DFT results

r²SCAN+rVV10 run on CaAgAs(0001) (P-62m) on BaNiF6(11-20) (R-3m) finished: interface separation energy = 2.20 J m-2, minimum interfacial distance = 2.08 Å, interface dipole (ID) = -4.39 eV
r²SCAN+rVV10 with HSE06 band edges run on La2BiO2(101) (I4/mmm)/BaAgSb(10-12) (P63/mmc) (remark: this method failed a lab check: a barrier's change between two metals on one substrate) finished: Φ_Bn = 0.62 eV, Φ_Bp = -0.26 eV